Computed values

When Ga on the Al site in RuPtAl2 (space group Fm-3m) (Ga doping level: 12.5%) is calculated with LAK, the near-Fermi-level density of states (DOS, window half-width ≈ 0.4 eV) is 0.289 states/eV per atom.
When the CaF2(1 1 1) surface (space group Fm-3m) (9.4 Å thick film) is calculated with PBEsol, the IP is 8.10 eV. As measured, CaF2 (Fm-3m) has an ionisation energy of 11.96 eV (printed as work function, counted from valence band top).
We ran r²SCAN+SOC on Ta2Br5Cl3 (space group Cm) (remark: doubtful: it includes the strain energy of another functional's geometry) and found that its E_f is -1.31 eV per atom.
We ran WC on the (010) surface of Ta2W2Mo (space group Cm) (4.5 Å film) and found that its near-Fermi-level density of states (DOS, window half-width ≈ 0.2 eV) is 1.192 states/eV per atom.